First-principles data

Within MACE-MPA-0 (machine-learned potential), the (100) surface of PdAuSn8 in C222 (6.6 Å film) is found to have a surface energy of 0.41 J/m². monoclinic Si8Ge7C in Pm, #6 was studied in PET-MAD-S 1.6 (machine-learned potential), where its bulk modulus equals 85 GPa.